Q: What does DFT-PBE give for O8Si3Zr (Fmm2, No. 42) (-1% uniaxial strain along [001]) (remark: doubtful)?
A: The hole eff. mass (directional harmonic avg.) is 2.041 m_e.